B3LYP-D4/C-PCM with no outer waters predicts that the [BiF(H₂O)₇]2+ cation in aqueous media (dodecahedral, singlet) has an interatomic distance between bonded bismuth and fluorine atoms of 2.156 Å, a shortest Bi–O(aqua) bond length of 2.522 Å and a longest Bi–O(H2O) bond of 2.712 Å.